r2SCAN run on YLuAl2O6 [P-3m1], -2% biaxial strain in the (10-10) plane finished: electron effective mass = 0.40 m_e
r2SCAN run on monoclinic TiZr2GeO8 [Cm, #8], +3% (100) biaxial strain, out-of-plane dimension fixed finished: electron effective mass = 1.47 m_e
rev-vdW-DF2 run on PbHfO2S [P4/mmm], at 5 GPa finished: electron effective mass = 0.17 m_e
rev-vdW-DF2 run on ordered Sn0.5Ge0.5Se0.25Te0.75, nanosheet finished: electron effective mass = 0.29 m_e
GLLB-SC run on tetragonal water [P42nm, #102], +2.4% [001] uniaxial strain finished: electron effective mass = 0.50 m_e
r2SCAN run on scheelite-type thorium germanate, +0.75% equibiaxial strain in (001) finished: electron effective mass = 0.66 m_e
rev-vdW-DF2 run on monoclinic ordered GeS0.25Se0.75 [Pm, #6] finished: electron effective mass = 0.23 m_e
r2SCAN run on rhombohedral GaScO3 [R32, #155] finished: electron effective mass = 0.50 m_e
r2SCAN run on trigonal ordered Cd0.25Mg0.75S0.75Te0.25 [P3m1, #156], -1% equibiaxial strain in (0001) finished: electron effective mass = 0.25 m_e
PBE run on monoclinic ordered Ga0.75Al0.25P0.25As0.75 [Cm, #8] finished: electron effective mass = 0.05 m_e
rSCAN run on rutile-type CaBr2 [P42/mnm], +1% uniaxial strain along [110] finished: electron effective mass = 0.74 m_e
PBE run on Ga2Al2P3As [Cm], +1% uniaxial strain along [001] finished: electron effective mass = 0.14 m_e
GFN1-xTB (tight binding) run on trigonal ZrSi5C6 [P3m1, #156] finished: electron effective mass = 3.85 m_e
PBE run on GeSi13 [R3m] finished: electron effective mass = 0.27 m_e
GLLB-SC run on trigonal ordered Sc0.5Ga0.5N [P3m1, #156], +2% equibiaxial strain in (11-20) finished: electron effective mass = 0.23 m_e
PBE+SOC run on tungsten ditelluride, nanosheet, biaxially strained in plane by +1.5% finished: electron effective mass = 0.36 m_e